Computed values

| compound | space group | functional | mean distance from Ni to its 11 nearest neighbours [Å] |
|---|---|---|---|
| Ti2CoNi | Amm2 | r2SCAN | 2.613 |